rhombohedral Ba₃Lu₄O₉ [R32, no. 155] by DFT (r2SCAN) => formation energy -3.48 eV per atom